Within HSE06, the Zr_{Hf}-Cuᵢ associate in monoclinic HfO₂ in P2₁/c (in its lowest form at each charge) (remark: not checked against measurements) is found to have a variation in defect formation energy with Fermi level at the top of the valence band, charge state -1, isotropic volume change of -1.5% of 234 meV, a variation in defect formation energy with Fermi level at the top of the valence band, charge state -1, isotropic volume change of +1.5% of -207 meV, a change in defect formation energy at -2% biaxial strain in the (001) plane for charge state -1, with the Fermi level at the VBM of 505 meV, a change in defect formation energy at +2% biaxial strain in the (001) plane for charge state -1, with the Fermi level at the VBM of -403 meV, a strain-induced shift in formation energy for charge state q = -1 with EF at the valence band maximum, uniaxial stress along [100], ε = -1% of 140 meV and a strain-induced shift in formation energy for charge state q = -1 with EF at the valence band maximum, uniaxial stress along [100], ε = +1% of -136 meV.